Simulation summary

NaAgFeO2 (space group Cmc21)
functional: PBE+U
total magnetic moment per atom: 0.80 μB/atom

double perovskite RuLa2LiO6
functional: DFT-PBE
remark: not the ground state
total magnetic moment per atom: 0.30 μB/atom

CoCuRbF5 (space group Imma, orthorhombic)
functional: PBE+U
total magnetic moment per atom: 0.25 μB/atom

Cd2Pt2VCr (space group Cm, monoclinic)
functional: DFT (r2SCAN)
total magnetic moment per atom: 0.00 μB/atom

Eu4Ag3InAs4 (space group P-6m2)
functional: RPBE
total magnetic moment per atom: 2.40 μB/atom

AlCoAgF6 (space group P321, trigonal)
functional: PBE+U
total magnetic moment per atom: 0.33 μB/atom

RePtSe4 (space group P3m1, trigonal)
functional: TPSS
total magnetic moment per atom: 0.15 μB/atom

MnSnCl6 (space group R3), +2% biaxial strain in the (0001) plane
functional: hybrid DFT (HSE06)
total magnetic moment per atom: 0.62 μB/atom